{"compound": "Ru(0001), with a full layer of H in fcc hollows versus amorphous SiO2 with 4.1 OH per nm²", "system": "initial uptake of HfCl4 after the inhibitor (dimethylamino)trimethylsilane (100 Pa; a full layer wherever it stays), precursor pressure of 10 Pa", "method": "transition-state theory on rev-vdW-DF2//r2SCAN+rVV10 (no better than guessing on published processes)", "remark": "this method missed its lab check on sticking probabilities; first steps on ideal surfaces, not a film's selectivity; one patch of a glass that a learned potential made; the limits are for a further step that takes 1 s or no time; the slab has a lower form; this approach missed its lab check on selectivity; uptake on SiO2 may be too high", "lower limit of log10 of the uptake rate on H-covered Ru over that on SiO2 (150 °C)": -1.6, "lower limit of log10 of the uptake rate on H-covered Ru over that on SiO2 (250 °C)": -3.6, "upper limit of log10 of the uptake rate on H-covered Ru over that on SiO2 (150 °C)": 3.0, "upper limit of log10 of the uptake rate on H-covered Ru over that on SiO2 (250 °C)": 2.6}